Compound & Symmetry & System & measured & Functional & Remark & Result \\
\hline
CuAlSSe & Cc, no. 9 & - & - & GGA-PBE & - & cell volume per atom 20.4 Å^3/atom \\
aluminum nitride(10$\bar{1}$0) surface & - & 5.4 Å thick film & AlN (P63mc): electron affinity = 1.9 eV & HSE06@PBE & - & conduction band minimum below the vacuum level 2.84 eV \\
HfZrN$_{2}$I$_{2}$ & R3m, no. 160 & nanosheet, 1 monolayer & - & optB88-vdW & doubtful & ionization energy 5.26 eV \\
antifluorite magnesium germanide & - & - & smallest direct gap = 1.64 eV & HSE06@PBE & - & computed smallest valence-to-conduction band gap at the same k-point 1.724 eV \\
zincblende Si$_{0.5}$Ge$_{0.5}$(110) surface & - & 7.9 Å slab, dangling bonds saturated with H & - & HSEsol & - & ionization energy 5.00 eV \\
YAuGe(11$\bar{2}$0) surface & P6$_{3}$mc, no. 186 & 6.7 Å thick film & - & GGA-PBE & - & DOS within ~0.2 eV of E$_{F}$ 0.634 states/eV per atom \\
PbSnSe$_{2}$ & P4/nmm, no. 129 & - & - & GGA-PBE & - & a 4.334 Å; length of lattice vector c 12.33 Å \\
CuAu-ordered Ga$_{0.5}$Al$_{0.5}$N & - & neutral Ga vacancy defect (Vac$_\text{Ga}$), 32-atom cell, chemical potentials of the pure elements & - & PET-OMat-S+D3(BJ) (machine-learned potential) & - & E$_{f}$ 7.79 eV \\
In2GaAlAs3P & Cm & (010) surface, 4.1 Å film & - & PBE0@PBE & - & computed band gap 3.01 eV \\
ordered Ba$_{0.5}$Sr$_{0.5}$(010) surface & Cmmm, no. 65 & 16.8 Å thick film & - & GGA-PBEsol & - & mean nearest-neighbour (NN) spacing 4.092 Å; z$_{max}$ − z$_{min}$ of the slab's atomic positions 13.51 Å; minimum distance between any two atoms 4.029 Å \\
Cd$_{3}$SSe$_{2}$ & I$\bar{4}$m2, no. 119 & - & - & HSE06@PBE & - & computed width of the largest electronic gap close to E$_{F}$ 1.580 eV; computed ε(lowest unoccupied) − ε(highest occupied) 1.580 eV \\
Sb2S3 & - & sheet & - & HSE03 & - & computed band gap 1.81 eV \\